{"compound": "bismuth-doped InAs (F-43m) with a dopant concentration of 5.6×10²⁰ atoms/cm³ (3.12% of the arsenic replaced)", "system": "periodic doping, neutral charge state, lattice vectors held at pristine r2SCAN+rVV10 values, SOC off", "method": "LAK on r2SCAN geometries", "remark": "not checked against measurements", "free-carrier-to-dopant ratio n_free/N_dop (carriers in host bands)": 0.00}
{"compound": "aqueous [MoF6(OH)]⁻", "system": "capped octahedral, singlet", "method": "B3LYP-D4/C-PCM with no outer waters", "bond distance d(O–H) for the H with the most positive atomic charge [Å]": 0.976, "zero-point energy [kJ mol⁻¹]": 71.8, "coordination number of Mo": 7}
{"compound": "an N dangling bond (backed by three Ga) with added H near the interface of Al2SiO5 on GaN(0001)", "system": "1.2 Å into the GaN from interface 2, the N face, (000-1), of GaN against Al2SiO5", "method": "DFT (r2SCAN)", "remark": "one site in one model; this method missed its lab check", "length of the N-H bond, charge 0 [Å]": 1.022, "harmonic N-H stretch wavenumber, charge state 0 [cm^-1]": 3423, "anharmonic N-H stretch wavenumber, charge state 0 [cm^-1]": 3276, "harmonic N-D stretching-mode wavenumber in the 0 charge state [cm^-1]": 2501, "N-D stretch frequency including anharmonicity, defect charge 0 [cm^-1]": 2422}
{"compound": "H2O2/m-ZrO2(-111) (clean surface)", "system": "associative (non-dissociative) adsorption at 0.75 nm⁻²", "method": "r2SCAN+rVV10", "remark": "at best metastable, as a reacted form is lower in r2SCAN+rVV10", "E_def(surface) [eV]": 0.29, "adsorbate contribution to the deformation energy [eV]": 0.19, "interaction energy of the strained adsorbate and surface in the distortion/interaction analysis [eV]": -1.98, "nonlocal vdW term of the adsorption energy [eV]": -0.20, "ΔZPVE upon adsorption [eV]": 0.05, "maximum harmonic frequency of the adsorbate [cm^-1]": 3275}
{"compound": "MoF* → Mo* + F* on Mo(321)", "method": "optB88-vdW//rev-vdW-DF2", "remark": "this method puts whole depositions too far uphill", "ΔE_rxn (species adsorbed separately) [eV]": -0.21}
{"compound": "metallic silver", "space_group": "Fm-3m", "system": "F–vacancy complex, F coordinated by 12 Ag", "method": "RPBE on rescaled r2SCAN geometries", "remark": "not checked against measurements; it has a very soft mode at the vacancy, so its vibrations are rough", "F–vacancy binding energy (relative to interstitial F, positive for attraction, with r2SCAN ZPE correction) [eV]": 1.14}
{"compound": "α-quartz silicon(IV) oxide", "system": "Se_O", "method": "hybrid DFT (HSE06)", "remark": "a charge may not be stable; the carriers may be the host's own", "q_max (stable charge states) [e]": 2, "lowest stable net charge [e]": -2}
{"compound": "gaseous PHCl", "system": "name: chlorohydridophosphorus", "method": "ωB97X-D3(BJ)", "harmonic normal-mode frequency no. 1 of 3 counted from the lowest [cm^-1]": 552, "harmonic normal-mode frequency no. 2 of 3 counted from the lowest [cm^-1]": 910, "harmonic normal-mode frequency no. 3 of 3 counted from the lowest [cm^-1]": 2415}
{"compound": "gas-phase electron-impact dissociative ionization e + NOI → NO⁺ + I + 2e", "method": "B2GP-PLYP-D3(BJ)//ωB97X-D3(BJ)", "remark": "not checked against measurements", "thermodynamic threshold (T = 0 K) [eV]": 9.89}
{"compound": "wurtzite Ga0.75Sc0.25N containing 2.08 at.% indium relative to total cations", "system": "unstressed, one Ga35Sc12InN48 SQS, uniform polarity inversion across the flat-layer hexagonal state", "method": "HSE06 on r2SCAN+rVV10 geometries", "remark": "not checked against measurements", "energy barrier for polarization reversal [meV per formula unit]": 276.5}
{"compound": "O2 interstitial in amorphous InGaZnO4", "system": "at a site beside a void where it rests at charge 0 as a triplet O2 molecule, with O bonded to Zn at 2.47 Å, and O bonded to In at 2.52 Å, In at 2.59 Å", "method": "DD-PBE0", "remark": "a learned potential made the glass; not checked against measurements, and a related check on crystals missed; one site in one model", "transition level (0/-2) below E_c [eV]": 1.20, "acceptor level (0/-1) below E_c [eV]": 1.33, "double acceptor level (-1/-2) below E_c [eV]": 1.07}
{"compound": "gallium monoarsenide", "system": "As_Ga-Be_Ga complex, charge -1, Cs symmetry, local vibrational mode: the 2nd highest of 3", "method": "PBEsol at r2SCAN's lattice", "harmonic vibrational frequency (64-site supercell, single k-point) [cm^-1]": 499}
{"compound": "rutile SnO2", "space_group": "P42/mnm", "system": "F on O's site next to N on O's site, in its lowest form at each charge", "method": "DFT (r2SCAN)", "remark": "the supercell may bias an open shell's anisotropy; not checked against measurements", "strain derivative of the defect formation energy, dE_f/dε, for biaxial tension in the (001) plane, q = +1, E_F at the VBM [meV/%]": -36, "strain coefficient of the formation energy for uniaxial stress along [100], tension positive, charge state q = +1, E_F = VBM [meV/%]": -7}
{"compound": "gas-phase electron-impact dissociative ionization e + WH2F3 → WH2F2⁺ + F + 2e", "method": "B2GP-PLYP-D3(BJ)//ωB97X-D3(BJ)", "remark": "not checked against measurements", "thermodynamic threshold (T = 0 K) [eV]": 13.00}
{"compound": "OH-terminated amorphous Al2O3 (7.2 OH nm⁻²)", "system": "reaction HCOOH → O2CH* + H* (by O-H scission), A = 1.11 nm² per cell", "method": "r2SCAN+rVV10", "remark": "this method missed its lab check on barriers; one patch of a glass that a learned potential made; the slab has a lower form", "TS energy relative to separated reactants [eV]": -1.12}
{"compound": "slab model of the antipolar orthorhombic Pbca HfO2 (100) surface (free-standing, 6 cation layers)", "system": "Miller indices referred to a 10.0 × 5.2 × 5.0 Å cell, 1 HF adsorbed per 26 Å² surface cell on each side", "method": "r2SCAN on r2SCAN+rVV10 geometries", "remark": "not checked against measurements; sensitive to the arrangement of H", "absolute vacuum-level difference between the two surfaces [eV]": 0.00}
{"compound": "aqueous cleavage of the Sn-O bond of Sn(CH3)(OH)2-OSn(OH)2CH3 (a cluster model of a tin-oxo resist) by HF2⁻", "system": "microsolvated by 3 extra waters, 1 mol/L etchant, metal binds the entering ligand first", "method": "LC-ωPBE-D3(BJ)/SMD//B3LYP-D4", "remark": "this method missed its lab check; in ωB97M-V/SMD it lies below a neighboring minimum, so is no barrier from that side; includes the metal's uptake of water; the metal may hold too few waters; forms with a further bridge, which can be much lower, were left out", "Gibbs free energy difference ΔG at 25 °C of transition state 1 (Sn-F formation accompanied by H transfer) with respect to the sum of the isolated reactants [kJ mol⁻¹]": 10.5}
{"compound": "bond-breaking step that turns adsorbed CH3CHCH into adsorbed CH3CCH plus hydrogen adatom on Ni/Si-terminated NiSi(111)", "method": "harmonic transition-state theory on RPBE//rev-vdW-DF2", "log10 of the forward rate constant in s⁻¹ at 200 °C": -1.3, "log10 of the forward rate constant in s⁻¹ at 300 °C": 1.2, "log10 of the forward rate constant in s⁻¹ at 400 °C": 3.0, "log10 of the reverse rate constant in s⁻¹ at 300 °C, per site at unit coverages": 0.5}
{"compound": "elemental silicon", "system": "Ge_Si-N_Si complex, charge 0, spin 1/2, about C3v symmetry, nucleus: Si with 4 Si at 2.35 to 2.36 Å, 7.8 Å from the atom with the most spin, mean of 3 alike", "method": "DD-PBE0 on HSE06 geometries", "remark": "sensitive to the k-mesh", "spin-up minus spin-down electron count in the atom's Voronoi cell [electrons]": 0.004}
{"compound": "Nb-on-W substitutional defect in suspended monolayer 2H-WSe2 subjected to 2% equibiaxial tension", "method": "r2SCAN+rVV10", "remark": "such values missed their lab check", "acceptor ionization energy (0/-1) [eV]": 0.45, "acceptor level (0/-1) below E_c [eV]": 1.00, "charge-state transition energy E(0/-1) on the absolute vacuum scale [eV]": -4.98}
{"compound": "enol of 2,4-pentanedione on the clean rhodium (111) surface", "system": "associative (non-dissociative) adsorption at 1.01 nm⁻²", "method": "r2SCAN+rVV10", "net Bader charge of the adsorbate [e]": -0.44, "ΔWF on adsorption [eV]": -0.87}
{"compound": "one N atom on free-standing monolayer h-BN with a single N vacancy", "system": "the relaxed defect's two sides differ, and one is called the upper", "method": "HSE06-D3(BJ) on r2SCAN+rVV10 geometries", "remark": "barely checked against measurements", "E_bind at the global-minimum site (free-atom reference, bound states positive) [eV]": 13.06, "energy relative to ½ N2 (at its deepest site) [eV]": -8.19, "energy relative to an adatom on the pristine sheet (at its deepest site) [eV]": -12.86}
{"compound": "bimolecular gas-phase addition step SiH4 + MoO2Br2 → Mo(SiH3O)(OH)Br2", "method": "CCSD(T)//ωB97X-D3(BJ)", "remark": "not checked against measurements; its basis overbinds saddles with such heavy atoms, so the barrier is probably too low", "activation enthalpy at 298 K relative to the separated reactants on the singlet surface [kJ mol⁻¹]": 165.6}
{"compound": "La2O3(0001) (hexagonal phase, clean surface)", "system": "surface O atom (bonded to H and 3 La; 0.4 Å above the adsorbate-free surface's top heavy atom) beside reacted acetic acid (split into C2H3O2 (on La) and H (on O)), coverage 0.83 × 10¹⁴ cm⁻²", "method": "PBEsol ΔSCF on r2SCAN+rVV10 geometries", "remark": "its lab check passed, but had no case like this; the substrate's O line converged slowly; other products may be lower; a little less sure, as it converged slowly", "binding energy offset of the oxygen 1s photoemission peak from the substrate's own peak [eV]": 2.57}
{"compound": "technetium–platinum neutral-atom pair in isolation", "system": "lowest-lying state found, measured from the free-atom dissociation limit", "method": "scalar-relativistic LDA", "remark": "not checked against measurements", "pair interaction energy at an interatomic distance of 0.9 Å [eV]": 404.5, "pair interaction energy at an interatomic distance of 1 Å [eV]": 242.5}
{"compound": "otherwise clean mixed-dimer GaP(001)-(2×4) surface", "system": "reaction PH3(g) + CH3* → PH2* + CH4(g) (exchange with a surface group; the molecule's H atom bonds to the surface group's C atom, and the rest of the molecule stays on the surface) at a surface Ga atom, adjacent P-H group, surface supercell of 2.36 nm²", "method": "r2SCAN+rVV10", "Bader atomic charge Q(Ga) of the reacting atom in the transition-state structure [e]": 0.57, "Bader atomic charge Q(C) of the reacting atom in the transition-state structure [e]": -0.42, "Bader atomic charge Q(P) of the reacting atom in the transition-state structure [e]": 0.76, "Bader atomic charge Q(H) of the reacting atom in the transition-state structure [e]": 0.18}
{"compound": "wurtzite AlN containing 8.33 at.% lutetium relative to total cations", "system": "(0001)-oriented film at -3% biaxial strain, single Al44Lu4N48 special quasirandom structure", "method": "r2SCAN+rVV10", "mean Born effective charge of aluminum at right angles to the c axis [e]": 2.55, "mean c-axis Born effective charge of Al [e]": 2.68, "mean Born effective charge of lutetium at right angles to the c axis [e]": 2.87, "mean c-axis Born effective charge of Lu [e]": 2.98, "mean Born effective charge of nitrogen at right angles to the c axis [e]": -2.58, "mean c-axis Born effective charge of N [e]": -2.71}
{"compound": "the gas-phase reaction RhCp(CO)(SMe2) → RhCp(SMe2) + CO", "method": "ωB97M(2)//PBE0-D3(BJ)", "remark": "not checked against measurements; a ground state's spin is unsure", "ΔH_diss(298 K) of the bond [kJ mol⁻¹]": 251.4}
{"compound": "H/O/TiN(111) with a full O layer on the next-layer N sites and an H:O ratio of 1:3, H sitting on O", "system": "reaction O-H* + HfCpCl3 → O-Hf(C5H5)Cl2* + HCl (HfCpCl3 = trichloro(cyclopentadienyl)hafnium), A = 0.93 nm² per cell", "method": "r2SCAN+rVV10", "remark": "this method missed its lab check on barriers; a lower path may exist; other bonds change too", "activation barrier relative to the adsorbed state [eV]": 0.84, "TS energy relative to separated reactants [eV]": -0.09}
{"compound": "Rh_6 cluster on monolayer WS2", "system": "before reaction with the surface", "method": "HSE06+D3(BJ)//r2SCAN+rVV10", "remark": "the same calculation in r2SCAN+rVV10 missed its lab check; the flat form isn't level", "energy of the heaped or upright form less the flat-lying form [eV]": -0.50}
{"compound": "free-standing h-BN monolayer with one B vacancy and one Ne atom on its surface", "system": "activated complex for permeation", "method": "HSE06-D3(BJ) on r2SCAN+rVV10 geometries", "net spin magnetic moment μ_s [μB]": 1, "size of the largest atomic moment that opposes the main one (in its PAW sphere) [μB]": 0.66, "size of the largest atomic moment (in its PAW sphere) [μB]": 0.66, "calculated zone-center energy gap in a periodic sheet of 71 atoms [eV]": 3.29}
{"compound": "bare ruthenium (0001) substrate", "system": "band of the Ru-S stretch of S bonded to C and three Ru (the lower in wavenumber of 2 such; one mode per cell) at the reacting site after the step EtSH → SEt* + H* (EtSH dissociates at a bond to H), in-plane cell area of 1.0 nm²", "method": "DFT-PBEsol", "remark": "such values missed their lab check in r2SCAN+rVV10; the product may have lower forms", "ω_harm [cm^-1]": 317}